| compound | space group | system | method | remark | result |
|---|---|---|---|---|---|
| molybdenite (MoS₂) | P6₃/mmc, no. 194 | N-Ta pair (N(S)–Ta(Mo)), 2H polytype, at the measured lattice, charge 0, atom: Ta with 1 N at 2.02 Å and 5 S at 2.45 to 2.49 Å, part of the defect | PBEsol ΔSCF on r2SCAN geometries | such values missed their lab check, which had only other elements; the frozen core may make Ta's shifts 10 to 20% too large | Ta 4f core-level shift with respect to Ta_Mo in the -1 charge state 0.37 eV |
| monoclinic HfO₂ | - | Sn-Ta pair (Sn(Hf)–Ta(Hf)), charge +1, atom: Ta with 7 O at 1.94 to 2.23 Å, part of the defect | HSE06 ΔSCF on r2SCAN geometries | such values missed their lab check, which had only other elements; the frozen core may make Ta's shifts 10 to 20% too large | Ta 4f core-level shift with respect to Ta_Hf in the +1 charge state -0.11 eV |
| amorphous HfO₂ film with TaN(001) top and bottom electrodes and 4.8 × 10¹⁴ cm⁻² of extra oxygen | - | Ta atom (bonded to 1 H at 1.75 Å and 5 N at 2.13 to 2.34 Å; bonded to the added H; 4.5 Å into the electrode from the electrode's other outer plane) at interstitial H (3.2 Å into the electrode from the electrode's outer plane) in a stack | LAK ΔSCF on r2SCAN geometries | atoms' shifts narrowly missed their lab check; one small model of the interface; the stack has a lower, rebuilt form | Ta 4f core-level shift relative to the same atom in the defect-free structure -0.23 eV |
| 2H-WSe₂ | P6₃/mmc, no. 194 | N-Ta pair (N(Se)–Ta(W)), 2H polytype, at the measured lattice, charge 0, atom: Ta with 1 N at 2.02 Å and 5 Se at 2.58 to 2.62 Å, part of the defect | PBEsol ΔSCF on r2SCAN geometries | such values missed their lab check, which had only other elements; the frozen core may make Ta's shifts 10 to 20% too large | Ta 4f core-level shift with respect to Ta_W in the -1 charge state 0.47 eV |